crystal	space group	system	method	remark	result
titanium disilicide	Fddd, No. 70	isolated 1.24 nm thick (111) slab, axes labelled so that a is shortest and c longest, 20-layer slab, both surfaces Si-terminated, cut plane 0.28 Å above the next Si layer, 4.4 H atoms/nm² in an ordered overlayer on the upper surface	DFT-r2SCAN	this method missed its lab check on elements' work functions	work function Φ averaged over both faces 4.80 eV
NO-covered Al-terminated Ni₂Al₃(101̄1)	-	supercell area of 1.21 nm²	rev-vdW-DF2	at best metastable in rev-vdW-DF2; lies above a mixture of thinner and denser layers in rev-vdW-DF2	work function Φ at 8.3 nm⁻² 5.45 eV; average Bader charge per adsorbate at a coverage of 8.3 nm⁻² -2.46 e